[r2SCAN meta-GGA] Mn substituting for Al at the coincidence interface of Al-terminated θ-CuAl2(001) with Ta-terminated WC-type TaN(0001), most stable site, one solute atom per 1.08 nm², matched at 3:15 surface cells, rotated by 15°, TaN strained by 0.1% and -3.7% (remark: an idealized interface, with no sites tried inside the TaN): minimum Mn-Al distance from the solute = 2.73 angstrom, minimum Mn-Cu distance from the solute = 2.89 angstrom, minimum Mn-Ta distance from the solute = 2.93 angstrom, magnetic moment of the Mn solute (Hirshfeld) = 3.57 Bohr magnetons, Mn solute Voronoi volume = 16.7 Å3